PtSTe [P3m1, No. 156] by r2SCAN+D3(BJ) -> calculated E_gap 0.00 eV
HfMoTe4, sheet by DFT-LDA -> calculated E_gap 0.00 eV